Calculated properties

| Compound | Space group | System | Method | Remark | Result | lab value |
|---|---|---|---|---|---|---|
| PdIrAs | P4/nmm, #129 | Mössbauer signal from 193Ir nuclei | r2SCAN meta-GGA | - | quadrupolar splitting for Ir 1.08 mm/s; main component Vzz of the EFG tensor at Ir 6.99 ×10²¹ V/m²; Ir quadrupolar asymmetry parameter ηQ 0.00 | - |
| MgCu2 | Fd-3m | - | revTPSS | - | P-wave velocity 5.26 km s⁻¹; transverse sound velocity 2.74 km s⁻¹; Debye temperature θD 378 K | Debye temperature 336 K (C15, from elastic constants) |
| Y10Ga3As3 | P-62m | - | r2SCAN meta-GGA | - | interstitial electron count per f.u. 0.61 | - |
| NpLuON | Pmma, #51 | - | r2SCAN meta-GGA | - | Np 5f electron count per atom (filled states) 4.1; occupied Np 5f band center relative to the Fermi level -0.71 eV; O 2p electron count per atom (filled states) 4.8; occupied O 2p band center relative to the Fermi level -5.89 eV; N 2p electron count per atom (filled states) 4.0; occupied N 2p band center relative to the Fermi level -3.75 eV | - |
| Rb8I3Br4 | C2/m, #12 | - | r2SCAN+rVV10 shifted to the HSE06 gap | - | refractive index in the long-wavelength limit 1.94; high-frequency dielectric constant ε∞ 3.77; n at 589 nm 1.41; birefringence in the long-wavelength limit 0.080; double refraction for 589 nm light 0.197; direct optical absorption onset E_onset at 1 μm⁻¹ 0.74 eV | - |
| Al5MnY | P4/mmm, #123 | - | r2SCAN meta-GGA | With all its spins parallel, the crystal lies 35 meV per spin above this order in r2SCAN, which is far less than in the model. So its spins don't follow the model, and none of these values can be relied on | Weiss constant θ -111 K; max. magnon speed 48 km s⁻¹ | - |
| CsVP2O7 | P21/c | - | r2SCAN+SOC | - | MAE/V 0.068 MJ/m³; magnetocrystalline energy 0.067 meV per magnetic atom | - |
| MnCrP | P-62m, #189 | - | r2SCAN+SOC | - | MAE/V 0.25 MJ/m³; magnetocrystalline energy 0.030 meV per magnetic atom; anisotropy field 1.4 T; magnetic hardness parameter κ 1.29; theoretical maximum energy product 38 kJ/m³ | - |